Simulation summary

formula & symmetry & method & result \\
\hline
tetragonal MoRu$_2$Ti$_3$ & P4/mmm, tetragonal & HSE06 & elastic stiffness constant C$_{33}$ 401.7 GPa; elastic stiffness constant C$_{44}$ 70.22 GPa; Poisson's ratio (Hill) 0.324; longitudinal wave velocity of the polycrystalline aggregate 6.407 km s⁻¹; transverse sound velocity v$_t$ of the polycrystalline aggregate 3.272 km s⁻¹; Debye temperature (elastic) 445.9 K \\
tetragonal ordered MgSe$_{0.5}$Te$_{0.5}$ & P4/mmm, tetragonal & PBEsol & elastic stiffness constant C$_{33}$ 113.2 GPa; elastic stiffness constant C$_{44}$ 34.38 GPa; Poisson's ratio (Hill) 0.230; longitudinal wave velocity of the polycrystalline aggregate 4.814 km s⁻¹; transverse sound velocity v$_t$ of the polycrystalline aggregate 2.851 km s⁻¹; Debye temperature (elastic) 330.0 K \\
tetragonal Al$_3$CaIr$_2$ & P4/mmm, tetragonal & rev-vdW-DF2 & elastic stiffness constant C$_{33}$ 163.6 GPa; elastic stiffness constant C$_{44}$ 83.78 GPa; Poisson's ratio (Hill) 0.225; longitudinal wave velocity of the polycrystalline aggregate 5.135 km s⁻¹; transverse sound velocity v$_t$ of the polycrystalline aggregate 3.061 km s⁻¹; Debye temperature (elastic) 395.8 K \\
tetragonal PdRuTi$_4$ & P4/mmm, tetragonal & PBEsol & elastic stiffness constant C$_{33}$ 223.5 GPa; elastic stiffness constant C$_{44}$ 91.73 GPa; directionally averaged bare plasma frequency 3.940 eV; ħω_p,ab 4.211 eV; Drude plasma energy ħω_p along the c axis 3.333 eV; orientation-averaged ρλ product 12.07 10⁻¹⁶ Ω m² \\
HfZr3V4N4 & I4mm & PBEsol & elastic stiffness constant C$_{33}$ 449.9 GPa; elastic stiffness constant C$_{44}$ 128.9 GPa; Poisson's ratio (Hill) 0.250; longitudinal wave velocity of the polycrystalline aggregate 7.319 km s⁻¹; transverse sound velocity v$_t$ of the polycrystalline aggregate 4.226 km s⁻¹; Debye temperature (elastic) 603.2 K \\
tetragonal Re$_5$V$_3$ & P4/mmm, tetragonal & PBEsol & elastic stiffness constant C$_{33}$ 526.0 GPa; elastic stiffness constant C$_{44}$ 152.1 GPa; Poisson's ratio (Hill) 0.299; longitudinal wave velocity of the polycrystalline aggregate 5.696 km s⁻¹; transverse sound velocity v$_t$ of the polycrystalline aggregate 3.049 km s⁻¹; Debye temperature (elastic) 422.2 K \\
tetragonal ordered In$_{0.2}$Ga$_{0.8}$N & I$\bar{4}$m2, tetragonal & PBEsol & elastic stiffness constant C$_{33}$ 249.7 GPa; elastic stiffness constant C$_{44}$ 125.0 GPa; Poisson's ratio (Hill) 0.281; calculated Vickers hardness (empirical relation) 13.62 GPa; longitudinal wave velocity of the polycrystalline aggregate 6.825 km s⁻¹; transverse sound velocity v$_t$ of the polycrystalline aggregate 3.769 km s⁻¹ \\
rhombohedral Cl$_6$CsRb$_2$Tl & R3, rhombohedral & PBEsol & elastic stiffness constant C$_{33}$ 14.39 GPa; elastic stiffness constant C$_{44}$ 6.32 GPa; Poisson's ratio (Hill) 0.357; longitudinal wave velocity of the polycrystalline aggregate 2.508 km s⁻¹; transverse sound velocity v$_t$ of the polycrystalline aggregate 1.183 km s⁻¹; Debye temperature (elastic) 119.5 K \\
Ni2AgIn & P4/mmm & PBEsol & elastic stiffness constant C$_{33}$ 185.6 GPa; elastic stiffness constant C$_{44}$ 96.79 GPa; Poisson's ratio (Hill) 0.324; longitudinal wave velocity of the polycrystalline aggregate 4.836 km s⁻¹; transverse sound velocity v$_t$ of the polycrystalline aggregate 2.465 km s⁻¹; Debye temperature (elastic) 340.8 K \\
trigonal S$_2$Se$_3$TeTi$_3$ & P3m1, trigonal & rVV10 & elastic stiffness constant C$_{33}$ 46.23 GPa; elastic stiffness constant C$_{44}$ 12.07 GPa; Poisson's ratio (Hill) 0.257 \\
rhombohedral AsAuSr$_2$ & R3m, rhombohedral & PBEsol & elastic stiffness constant C$_{33}$ 49.35 GPa; elastic stiffness constant C$_{44}$ 15.80 GPa; Poisson's ratio (Hill) 0.298; longitudinal wave velocity of the polycrystalline aggregate 2.998 km s⁻¹; transverse sound velocity v$_t$ of the polycrystalline aggregate 1.609 km s⁻¹; Debye temperature (elastic) 169.0 K \\
tetragonal Al$_3$CoNiRu & P4mm, tetragonal & HSE03 & elastic stiffness constant C$_{33}$ 367.1 GPa; elastic stiffness constant C$_{44}$ 122.5 GPa; Poisson's ratio (Hill) 0.235; longitudinal wave velocity of the polycrystalline aggregate 7.223 km s⁻¹; transverse sound velocity v$_t$ of the polycrystalline aggregate 4.249 km s⁻¹; Debye temperature (elastic) 610.4 K \\
trigonal La$_3$P$_2$S & P$\bar{3}$m1, trigonal & PBEsol & elastic stiffness constant C$_{33}$ 118.5 GPa; elastic stiffness constant C$_{44}$ 64.90 GPa; directionally averaged bare plasma frequency 3.690 eV; ħω_p,ab 3.801 eV; Drude plasma energy ħω_p along the c axis 3.457 eV; orientation-averaged ρλ product 24.49 10⁻¹⁶ Ω m² \\
tetragonal Ge$_2$InSb & I$\bar{4}$2d, tetragonal & PBEsol & elastic stiffness constant C$_{33}$ 72.84 GPa; elastic stiffness constant C$_{44}$ 33.04 GPa; Poisson's ratio (Hill) 0.275; calculated Vickers hardness (empirical relation) 3.915 GPa; longitudinal wave velocity of the polycrystalline aggregate 3.903 km s⁻¹; transverse sound velocity v$_t$ of the polycrystalline aggregate 2.173 km s⁻¹ \\
tetragonal C$_2$Fe$_2$La & I4/mmm, tetragonal & HSE06 & elastic stiffness constant C$_{33}$ 233.3 GPa; elastic stiffness constant C$_{44}$ 56.52 GPa; Poisson's ratio (Hill) 0.263; longitudinal wave velocity of the polycrystalline aggregate 6.402 km s⁻¹; transverse sound velocity v$_t$ of the polycrystalline aggregate 3.629 km s⁻¹; Debye temperature (elastic) 522.3 K \\
tetragonal AgF$_8$Sr$_2$Y & I4/mmm, tetragonal & PBEsol & elastic stiffness constant C$_{33}$ 138.9 GPa; elastic stiffness constant C$_{44}$ 26.91 GPa; Poisson's ratio (Hill) 0.335; longitudinal wave velocity of the polycrystalline aggregate 4.903 km s⁻¹; transverse sound velocity v$_t$ of the polycrystalline aggregate 2.443 km s⁻¹; Debye temperature (elastic) 331.1 K \\